Ca2CoZnO6 in #12, using the Ca2IrZnO6 cell parameters | DFT-LDA | density of states within about 0.2 eV of the Fermi level: 0.575 states/eV per atom | spin polarisation near the Fermi level: -93.82 % | largest spin moment on one atom: 1.430 μB
ordered In0.5Ga0.5Te in #156 | rev-vdW-DF2 | volume: 33 Å³ per atom